Computed values

Zn₂TiO₄ (zinc orthotitanate) [P4₃22]
functional: r²SCAN+rVV10 (on a learned potential's structures, which DFT didn't relax again where its forces were small, with any size correction from that potential's own relaxations)
3D O vacancy migration barrier: 1.10 eV